Simulation summary

## GaAlNAs [Cm]
DFT (PBEsol) results
density of states within about 0.4 eV of the Fermi energy: 0.072 states/eV per atom

## MgAgCl3 [#148]
GW (G₀W₀@r2SCAN) results
calculated largest spacing between adjacent energy levels near the Fermi level: 5.269 eV
calculated HOMO-LUMO gap: 5.269 eV

## Zr5GeSb3 [#193], Ga_Ge center, 1/4 substitution
r2SCAN meta-GGA results
density of states within about 0.4 eV of the Fermi energy: 0.436 states/eV per atom

## PdSe [#131], As_Se center, 12.5% As-doped
r2SCAN meta-GGA results
a-axis length: 3.726 Å
c lattice constant: 6.354 Å
mean dopant-site bond length (CN = 4): 2.411 Å
lattice volume change on a per-atom basis: 0.804 %

## Na3H2I, (100)-oriented film, film thickness ~9 Å, plane indexed on the ordered lattice, Ag replacing the outermost Na atoms
DFT (PBEsol) results
electron affinity: 3.48 eV

## K2MgZrSe4 [#10]
DFT (PBEsol) results
remark: doubtful
one-third of the trace of the high-frequency dielectric tensor: 7.393
directionally averaged long-wavelength refractive index: 2.719

## Mg2Zn8Se2Te3S5 [#6]
HSE06 hybrid DFT results
remark: doubtful: it includes the strain energy of another functional's geometry
formation energy from the elements: -0.90 eV per atom

## MgMn2F6 (0001) surface [#148], 5.1 Å thick film
HSE06 hybrid DFT results
surface energy σ: 0.09 J/m^2

## Nb2V3Al [#166], Hf_V center, 1/12 substitution
r2SCAN meta-GGA results
ΔE_sub: 0.88 eV

## Fe12Ga3Ge [Imm2]
DFT (PBEsol) results
average distance from Ga to its 12 nearest neighbors: 2.567 Å

## AcLaTl2Te2Se2 [#10]
SevenNet-l3i5 (machine-learned potential) results
mean atomic volume: 37.7 Å3/atom

## Ti12Al6CN5 [#162]
DFT-LDA results
density of states within about 0.4 eV of the Fermi energy: 0.445 states/eV per atom